Computed values

When Ni2Ta3 (110) in I4/mmm, #139 (slab thickness = 8.9 Å) is calculated with DFT (r2SCAN), the surface formation energy is 2.6 J/m².
When AlGaS2Se (010) in Cm, #8 (slab thickness = 5.6 Å) is calculated with WC (remark: doubtful: it includes the strain energy of another functional's geometry), the surface formation energy is 0.6 J/m².
When CrV11 (010) in Cmmm, #65 (slab thickness = 12.5 Å) is calculated with DFT (LDA) (remark: doubtful: it includes the strain energy of another functional's geometry), the surface formation energy is 2.8 J/m².
We ran r2SCAN+rVV10 on Ir5Ta (010) in Cmmm, #65 (slab thickness = 17.4 Å) (remark: doubtful: it includes the strain energy of another functional's geometry) and found that its surface formation energy is 3.2 J/m².
We ran vdW-DF-C09 on GaReSi (110) in P4/nmm, #129 (slab thickness = 4.5 Å) (remark: doubtful: it includes the strain energy of another functional's geometry) and found that its surface formation energy is 2.5 J/m².
When the (10-10) surface of Ni3Au2CuSn6 in P-31m (12.2 Å film) is calculated with SevenNet-l3i5 (machine-learned potential), the surface formation energy is 0.7 J/m².
We ran PET-OMAD-S (machine-learned potential) on Ga4V2Hf (101) in I4/mmm, #139 (slab thickness = 16.0 Å) and found that its surface formation energy is 1.5 J/m².
We ran MS0 on the (010) surface of Cs2WO2F4 in C2/m (12.3 Å film) (remark: doubtful: it includes the strain energy of another functional's geometry) and found that its surface formation energy is 0.2 J/m².
When the (001) surface of Cs3H2F in Immm (19.6 Å film) is calculated with hybrid DFT (HSE06), the surface formation energy is 0.2 J/m².
When VAgSrTe3 (100) in P2_1/m, #11 (slab thickness = 7.6 Å) is calculated with HISS (remark: doubtful: it includes the strain energy of another functional's geometry), the surface formation energy is 0.3 J/m².
We ran PBEsol+D3(BJ) on ordered Mg0.5Hg0.5S (110) in Pmc2_1, #26 (slab thickness = 10.6 Å) (remark: doubtful: it includes the strain energy of another functional's geometry) and found that its surface formation energy is 0.6 J/m².
We ran r2SCAN+rVV10 on the (110) surface of WCoPt in Imm2 (10.9 Å film) (remark: doubtful: it includes the strain energy of another functional's geometry) and found that its surface formation energy is 2.8 J/m².
When NbSi2C3 (010) in Imm2, #44 (slab thickness = 9.7 Å) is calculated with PET-OMat-S (machine-learned potential), the surface formation energy is 1.8 J/m².
When Al2BaTe4 (100) in P4/nbm, #125 (slab thickness = 16.9 Å) is calculated with DFT (LDA) (remark: doubtful: it includes the strain energy of another functional's geometry), the surface formation energy is 0.3 J/m².
We ran HSE12s on NiPtFe4 (110) in Pmmm, #47 (slab thickness = 6.2 Å) (remark: doubtful: it includes the strain energy of another functional's geometry) and found that its surface formation energy is 1.5 J/m².
We ran DFT (LDA) on the (010) surface of TlInF3 in C2/m (4.4 Å film) (remark: doubtful: it includes the strain energy of another functional's geometry) and found that its surface formation energy is 0.4 J/m².